DFT results

Within MACE-MPA-0 (machine-learned potential), La2Ni4Sb2CN in C2/m is found to have an energy of formation of -0.5 eV/atom. Within PET-MAD-S 1.6 (machine-learned potential), a neutral Si-on-Sn antisite in Si4Ge3Sn in Amm2 (32-atom cell, from the pure elements) is found to have a defect formation energy of -0.6 eV. Within TASK, an atomically thin sheet of Sn2PtS6 in R-3 (layer count 2) is found to have an ionization energy of 6.9 eV. An As substitutional on Se (As_Se) in TaPtSe2Te2 in P-3m1 (1 in every 8 substituted) was studied in HSE06, where its density of states within about 0.4 eV of the Fermi level equals 0.307 states/eV per atom. A (010) slab of VAu in P21/m (6.9 Å thick) was studied in r2SCAN+SOC, where its surface energy equals 1.6 J/m2. A (0001) slab of Mn3N2 (trimanganese dinitride) in R-3c (9.1 Å thick) was studied in PBEsol+SOC, where its net moment equals 1.1 μB/atom. Ba6Ni5O15 in R32 was studied in SOGGA, where its largest spin moment on one atom equals 1.486 μB. Br substituting for Te (site 1 of 2) in Y8SbTe4Se3 in R-3m (1 in 8) was studied in r2SCAN, where its lattice constant a equals 8.458 Å, its mean distance from the doped site to its 6 nearest neighbours equals 3.065 Å and its change in volume per atom equals -0.733 %. Within TM, Ni5Al in Pmmn (remark: doubtful: it includes the strain energy of another functional's geometry) is found to have an energy of formation of -0.3 eV/atom. Within SevenNet-0 (machine-learned potential), KMnVF6 in P312 is found to have a volume of 17 Å³/atom. TaMoB in Cmcm was studied in rev-vdW-DF2 (remark: doubtful: it includes the strain energy of another functional's geometry), where its energy of formation equals -0.6 eV/atom. Co3Ni2 in R-3m was studied in LDA, where its density of states within about 0.2 eV of the Fermi level equals 1.169 states/eV per atom, its spin polarisation near the Fermi level equals -70.39 % and its largest spin moment on one atom equals 1.571 μB. Within SevenNet-l3i5+D3(BJ) (machine-learned potential), a Br substitutional on Se (Br_Se) (site 1 of 2) in Hg2Zn3S3Se2 in R3m (1 in every 8 substituted) is found to have a substitution energy of -0.6 eV. Within TASK, the (100) surface of PbB2Se4 in I422 (3.7 Å film) is found to have a theoretical band gap of 1.6 eV. A neutral Pd vacancy in BaPd4BiP2 in P4/mmm (32-atom cell, from the pure elements) was studied in rMS-RPBEl (remark: doubtful: it includes the strain energy of another functional's geometry), where its defect formation energy equals 0.9 eV. A (100) slab of Fr2SnI4 in I4/mmm (15.3 Å thick) was studied in HSE06, where its electron affinity equals 3.2 eV. Within MACE-MPA-0 (machine-learned potential), a neutral vacancy on the Al sublattice (V_Al) in Sc2IrAl in Fm-3m (32-atom cell, μi = μi(pure element)) is found to have a defect formation energy of 0.5 eV. A (11-20) slab of Ni2SnSb in P-6m2 (9.8 Å thick) was studied in HSE06, where its theoretical band gap equals 0.0 eV. Within HSE06, Hf2TiN2O3 in Amm2 is found to have a theoretical widest gap near the Fermi level of 3.264 eV and a theoretical gap between filled and empty levels of 3.264 eV. Within LDA, ZrNiAl in P-62m is found to have a density of states within about 0.4 eV of the Fermi level of 0.586 states/eV per atom. A neutral vacancy on the Sn sublattice (V_Sn) (next to 4 Si) in SnSi4C in Cm (36-atom cell, μi = μi(pure element)) was studied in r2SCAN, where its defect formation energy equals 1.0 eV. Within PET-OMAD-S (machine-learned potential), RhAg8 in I4/mmm is found to have a bulk modulus of 125 GPa. The (10-10) surface of TaWGe in P-62m (6.1 Å film) was studied in optB88-vdW, where its density of states within about 0.2 eV of the Fermi level equals 0.677 states/eV per atom. A Cd substitutional on Pd (Cd_Pd) (8-fold site) in Mg3Pd4Al2 in P-3m1 (1 in every 16 substituted) was studied in PBEsol, where its density of states within about 0.4 eV of the Fermi level equals 0.347 states/eV per atom.